DFT results

Al$_{2}$VTi (110) surface (P4/mmm), 5.8 Å thick film | GGA-PBEsol | work function 4.2 eV
Ni$_{2}$YB$_{2}$C (100) surface (I4/mmm), 5.3 Å thick film | r²SCAN | mean distance to the nearest neighbour 1.824 Å | distance between the film's outermost nuclei 3.734 Å | shortest distance between two atoms 1.447 Å